Calculated properties

Q: What does binary-encounter-Bethe (BEB) theory on G0W0 levels//ωB97X-D3(BJ) give for gaseous Ta(SiH3)F4 (name: tetrafluoro(silyl)tantalum) (remark: not checked against measurements)?
A: The electron-impact ionisation rate coefficient for Maxwellian electrons at kT = 2 eV is 1.4e-16 m³/s, the electron-impact ionisation rate coefficient for Maxwellian electrons at kT = 3 eV is 1.5e-15 m³/s, the electron-impact ionisation rate coefficient for Maxwellian electrons at kT = 5 eV is 1.2e-14 m³/s and the electron-impact ionisation rate coefficient for Maxwellian electrons at kT = 10 eV is 7.3e-14 m³/s.

Q: What does binary-encounter-Bethe (BEB) theory on G0W0 levels//ωB97X-D3(BJ) give for gaseous ZrO(OH) (name: hydroxooxozirconium) (remark: not checked against measurements)?
A: The electron-impact ionisation rate coefficient for Maxwellian electrons at kT = 2 eV is 9.1e-16 m³/s, the electron-impact ionisation rate coefficient for Maxwellian electrons at kT = 3 eV is 4.4e-15 m³/s, the electron-impact ionisation rate coefficient for Maxwellian electrons at kT = 5 eV is 2e-14 m³/s and the electron-impact ionisation rate coefficient for Maxwellian electrons at kT = 10 eV is 7.7e-14 m³/s.

Task: estimate the binary-encounter-Bethe (BEB) theory on G0W0 levels//ωB97X-D3(BJ) result for gaseous PH2Cl (name: chlorophosphine) (remark: not checked against measurements).
Answer: electron-impact ionisation rate coefficient for Maxwellian electrons at kT = 2 eV 2e-16 m³/s, electron-impact ionisation rate coefficient for Maxwellian electrons at kT = 3 eV 1.7e-15 m³/s, electron-impact ionisation rate coefficient for Maxwellian electrons at kT = 5 eV 1.2e-14 m³/s and electron-impact ionisation rate coefficient for Maxwellian electrons at kT = 10 eV 6e-14 m³/s

Task: estimate the binary-encounter-Bethe (BEB) theory on G0W0 levels//ωB97X-D3(BJ) result for gaseous BH2(vinyl) (name: vinylborane) (remark: not checked against measurements).
Answer: electron-impact ionisation rate coefficient for Maxwellian electrons at kT = 2 eV 1.4e-16 m³/s, electron-impact ionisation rate coefficient for Maxwellian electrons at kT = 3 eV 1.3e-15 m³/s, electron-impact ionisation rate coefficient for Maxwellian electrons at kT = 5 eV 9.7e-15 m³/s and electron-impact ionisation rate coefficient for Maxwellian electrons at kT = 10 eV 5.4e-14 m³/s

Task: estimate the binary-encounter-Bethe (BEB) theory on G0W0 levels//ωB97X-D3(BJ) result for gaseous SnMe2(tBu) (name: (tert-butyl)dimethyltin) (remark: not checked against measurements).
Answer: electron-impact ionisation rate coefficient for Maxwellian electrons at kT = 2 eV 1.1e-15 m³/s, electron-impact ionisation rate coefficient for Maxwellian electrons at kT = 3 eV 6.7e-15 m³/s, electron-impact ionisation rate coefficient for Maxwellian electrons at kT = 5 eV 3.8e-14 m³/s and electron-impact ionisation rate coefficient for Maxwellian electrons at kT = 10 eV 1.8e-13 m³/s

Q: What does binary-encounter-Bethe (BEB) theory on G0W0 levels//ωB97X-D3(BJ) give for gaseous NiHCl (name: chlorohydridonickel) (remark: not checked against measurements)?
A: The electron-impact ionisation rate coefficient for Maxwellian electrons at kT = 2 eV is 1.5e-16 m³/s, the electron-impact ionisation rate coefficient for Maxwellian electrons at kT = 3 eV is 1.4e-15 m³/s, the electron-impact ionisation rate coefficient for Maxwellian electrons at kT = 5 eV is 9.4e-15 m³/s and the electron-impact ionisation rate coefficient for Maxwellian electrons at kT = 10 eV is 4.9e-14 m³/s.

Q: What does binary-encounter-Bethe (BEB) theory on G0W0 levels//ωB97X-D3(BJ) give for gaseous AsMe2(OtBu) (name: (tert-butoxy)dimethylarsine) (remark: not checked against measurements)?
A: The electron-impact ionisation rate coefficient for Maxwellian electrons at kT = 2 eV is 6.2e-16 m³/s, the electron-impact ionisation rate coefficient for Maxwellian electrons at kT = 3 eV is 4.9e-15 m³/s, the electron-impact ionisation rate coefficient for Maxwellian electrons at kT = 5 eV is 3.2e-14 m³/s and the electron-impact ionisation rate coefficient for Maxwellian electrons at kT = 10 eV is 1.7e-13 m³/s.

Task: estimate the binary-encounter-Bethe (BEB) theory on G0W0 levels//ωB97X-D3(BJ) result for gaseous Ta(NtBu)(NMe2)2 (name: (tert-butylimido)bis(dimethylamido)tantalum) (remark: not checked against measurements).
Answer: electron-impact ionisation rate coefficient for Maxwellian electrons at kT = 2 eV 2.1e-15 m³/s, electron-impact ionisation rate coefficient for Maxwellian electrons at kT = 3 eV 1.2e-14 m³/s, electron-impact ionisation rate coefficient for Maxwellian electrons at kT = 5 eV 6.3e-14 m³/s and electron-impact ionisation rate coefficient for Maxwellian electrons at kT = 10 eV 2.9e-13 m³/s

Q: What does binary-encounter-Bethe (BEB) theory on G0W0 levels//ωB97X-D3(BJ) give for gaseous InBr3(OMe2) (name: tribromo(dimethyl ether)indium) (remark: not checked against measurements)?
A: The electron-impact ionisation rate coefficient for Maxwellian electrons at kT = 2 eV is 7.4e-16 m³/s, the electron-impact ionisation rate coefficient for Maxwellian electrons at kT = 3 eV is 6e-15 m³/s, the electron-impact ionisation rate coefficient for Maxwellian electrons at kT = 5 eV is 3.8e-14 m³/s and the electron-impact ionisation rate coefficient for Maxwellian electrons at kT = 10 eV is 1.8e-13 m³/s.

Task: estimate the binary-encounter-Bethe (BEB) theory on G0W0 levels//ωB97X-D3(BJ) result for gaseous IrO2(OH) (name: hydroxodioxoiridium) (remark: not checked against measurements).
Answer: electron-impact ionisation rate coefficient for Maxwellian electrons at kT = 2 eV 1.4e-16 m³/s, electron-impact ionisation rate coefficient for Maxwellian electrons at kT = 3 eV 1.4e-15 m³/s, electron-impact ionisation rate coefficient for Maxwellian electrons at kT = 5 eV 1e-14 m³/s and electron-impact ionisation rate coefficient for Maxwellian electrons at kT = 10 eV 6e-14 m³/s

Task: estimate the binary-encounter-Bethe (BEB) theory on Hartree-Fock orbitals with an ωB97M-V threshold result for gaseous HfF (name: hafnium monofluoride) (remark: not checked against measurements; its ionization threshold is unsure).
Answer: electron-impact ionisation rate coefficient for Maxwellian electrons at kT = 2 eV 1.5e-15 m³/s, electron-impact ionisation rate coefficient for Maxwellian electrons at kT = 3 eV 6.6e-15 m³/s and electron-impact ionisation rate coefficient for Maxwellian electrons at kT = 5 eV 2.5e-14 m³/s

Task: estimate the binary-encounter-Bethe (BEB) theory on Hartree-Fock orbitals with an ωB97M-V threshold result for gaseous TeCl(OtBu) (name: (tert-butoxo)chlorotellurium) (remark: not checked against measurements).
Answer: electron-impact ionisation rate coefficient for Maxwellian electrons at kT = 2 eV 6.6e-16 m³/s, electron-impact ionisation rate coefficient for Maxwellian electrons at kT = 3 eV 4.5e-15 m³/s, electron-impact ionisation rate coefficient for Maxwellian electrons at kT = 5 eV 2.7e-14 m³/s and electron-impact ionisation rate coefficient for Maxwellian electrons at kT = 10 eV 1.3e-13 m³/s

Q: What does binary-encounter-Bethe (BEB) theory on G0W0 levels//ωB97X-D3(BJ) give for gaseous Hf(NMe2) (name: (dimethylamido)hafnium) (remark: not checked against measurements)?
A: The electron-impact ionisation rate coefficient for Maxwellian electrons at kT = 2 eV is 3.5e-15 m³/s, the electron-impact ionisation rate coefficient for Maxwellian electrons at kT = 3 eV is 1.4e-14 m³/s, the electron-impact ionisation rate coefficient for Maxwellian electrons at kT = 5 eV is 5e-14 m³/s and the electron-impact ionisation rate coefficient for Maxwellian electrons at kT = 10 eV is 1.6e-13 m³/s.

Task: estimate the binary-encounter-Bethe (BEB) theory on G0W0 levels//ωB97X-D3(BJ) result for gaseous GeHMe (name: hydrido(methyl)germanium) (remark: not checked against measurements).
Answer: electron-impact ionisation rate coefficient for Maxwellian electrons at kT = 2 eV 4.5e-16 m³/s, electron-impact ionisation rate coefficient for Maxwellian electrons at kT = 3 eV 2.9e-15 m³/s, electron-impact ionisation rate coefficient for Maxwellian electrons at kT = 5 eV 1.6e-14 m³/s and electron-impact ionisation rate coefficient for Maxwellian electrons at kT = 10 eV 6.8e-14 m³/s

Task: estimate the binary-encounter-Bethe (BEB) theory on G0W0 levels//ωB97X-D3(BJ) result for gaseous TiCpF2 (name: (cyclopentadienyl)difluorotitanium) (remark: not checked against measurements).
Answer: electron-impact ionisation rate coefficient for Maxwellian electrons at kT = 2 eV 4.1e-16 m³/s, electron-impact ionisation rate coefficient for Maxwellian electrons at kT = 3 eV 3.1e-15 m³/s, electron-impact ionisation rate coefficient for Maxwellian electrons at kT = 5 eV 2e-14 m³/s and electron-impact ionisation rate coefficient for Maxwellian electrons at kT = 10 eV 1.1e-13 m³/s

Task: estimate the binary-encounter-Bethe (BEB) theory on G0W0 levels//ωB97X-D3(BJ) result for gaseous Si(NH2)(NMe2) (name: amido(dimethylamido)silicon) (remark: not checked against measurements).
Answer: electron-impact ionisation rate coefficient for Maxwellian electrons at kT = 2 eV 7e-16 m³/s, electron-impact ionisation rate coefficient for Maxwellian electrons at kT = 3 eV 4.5e-15 m³/s, electron-impact ionisation rate coefficient for Maxwellian electrons at kT = 5 eV 2.5e-14 m³/s and electron-impact ionisation rate coefficient for Maxwellian electrons at kT = 10 eV 1.1e-13 m³/s

Q: What does binary-encounter-Bethe (BEB) theory on G0W0 levels//ωB97X-D3(BJ) give for gaseous HfCl(NH2)2 (name: diamidochlorohafnium) (remark: not checked against measurements)?
A: The electron-impact ionisation rate coefficient for Maxwellian electrons at kT = 2 eV is 1.1e-15 m³/s, the electron-impact ionisation rate coefficient for Maxwellian electrons at kT = 3 eV is 5.8e-15 m³/s, the electron-impact ionisation rate coefficient for Maxwellian electrons at kT = 5 eV is 2.8e-14 m³/s and the electron-impact ionisation rate coefficient for Maxwellian electrons at kT = 10 eV is 1.2e-13 m³/s.

Task: estimate the binary-encounter-Bethe (BEB) theory on G0W0 levels//ωB97X-D3(BJ) result for gaseous Ir(OMe) (name: methoxoiridium) (remark: not checked against measurements).
Answer: electron-impact ionisation rate coefficient for Maxwellian electrons at kT = 2 eV 8e-16 m³/s, electron-impact ionisation rate coefficient for Maxwellian electrons at kT = 3 eV 4.9e-15 m³/s, electron-impact ionisation rate coefficient for Maxwellian electrons at kT = 5 eV 2.5e-14 m³/s and electron-impact ionisation rate coefficient for Maxwellian electrons at kT = 10 eV 1e-13 m³/s

Task: estimate the binary-encounter-Bethe (BEB) theory on G0W0 levels//ωB97X-D3(BJ) result for gaseous SnH(CF3) (name: hydrido(trifluoromethyl)tin) (remark: not checked against measurements).
Answer: electron-impact ionisation rate coefficient for Maxwellian electrons at kT = 2 eV 2.4e-16 m³/s, electron-impact ionisation rate coefficient for Maxwellian electrons at kT = 3 eV 1.8e-15 m³/s, electron-impact ionisation rate coefficient for Maxwellian electrons at kT = 5 eV 1.1e-14 m³/s and electron-impact ionisation rate coefficient for Maxwellian electrons at kT = 10 eV 5.9e-14 m³/s

Task: estimate the binary-encounter-Bethe (BEB) theory on G0W0 levels//ωB97X-D3(BJ) result for gaseous AlH(NHtBu) (name: (tert-butylamido)hydridoaluminium) (remark: not checked against measurements).
Answer: electron-impact ionisation rate coefficient for Maxwellian electrons at kT = 2 eV 8e-16 m³/s, electron-impact ionisation rate coefficient for Maxwellian electrons at kT = 3 eV 5.1e-15 m³/s, electron-impact ionisation rate coefficient for Maxwellian electrons at kT = 5 eV 2.9e-14 m³/s and electron-impact ionisation rate coefficient for Maxwellian electrons at kT = 10 eV 1.4e-13 m³/s

Task: estimate the binary-encounter-Bethe (BEB) theory on G0W0 levels//ωB97X-D3(BJ) result for gaseous Sb(SH) (name: (sulfanyl)antimony) (remark: not checked against measurements).
Answer: electron-impact ionisation rate coefficient for Maxwellian electrons at kT = 2 eV 8e-16 m³/s, electron-impact ionisation rate coefficient for Maxwellian electrons at kT = 3 eV 4.8e-15 m³/s, electron-impact ionisation rate coefficient for Maxwellian electrons at kT = 5 eV 2.4e-14 m³/s and electron-impact ionisation rate coefficient for Maxwellian electrons at kT = 10 eV 9.4e-14 m³/s

Q: What does binary-encounter-Bethe (BEB) theory on Hartree-Fock orbitals with an ωB97M-V threshold give for gaseous SeCl(NiPr2) (name: chloro(diisopropylamido)selenium) (remark: not checked against measurements)?
A: The electron-impact ionisation rate coefficient for Maxwellian electrons at kT = 2 eV is 6.6e-16 m³/s, the electron-impact ionisation rate coefficient for Maxwellian electrons at kT = 3 eV is 4.9e-15 m³/s, the electron-impact ionisation rate coefficient for Maxwellian electrons at kT = 5 eV is 3.1e-14 m³/s and the electron-impact ionisation rate coefficient for Maxwellian electrons at kT = 10 eV is 1.7e-13 m³/s.

Q: What does binary-encounter-Bethe (BEB) theory on G0W0 levels//ωB97X-D3(BJ) give for gaseous Ir(SiH3)(CO)3 (name: tricarbonyl(silyl)iridium) (remark: not checked against measurements)?
A: The electron-impact ionisation rate coefficient for Maxwellian electrons at kT = 2 eV is 7.3e-16 m³/s, the electron-impact ionisation rate coefficient for Maxwellian electrons at kT = 3 eV is 5.1e-15 m³/s, the electron-impact ionisation rate coefficient for Maxwellian electrons at kT = 5 eV is 3e-14 m³/s and the electron-impact ionisation rate coefficient for Maxwellian electrons at kT = 10 eV is 1.4e-13 m³/s.

Task: estimate the binary-encounter-Bethe (BEB) theory on G0W0 levels//ωB97X-D3(BJ) result for gaseous BH2(PH3) (name: dihydrido(phosphine)boron) (remark: not checked against measurements).
Answer: electron-impact ionisation rate coefficient for Maxwellian electrons at kT = 2 eV 7.2e-16 m³/s, electron-impact ionisation rate coefficient for Maxwellian electrons at kT = 3 eV 3.6e-15 m³/s, electron-impact ionisation rate coefficient for Maxwellian electrons at kT = 5 eV 1.7e-14 m³/s and electron-impact ionisation rate coefficient for Maxwellian electrons at kT = 10 eV 7.1e-14 m³/s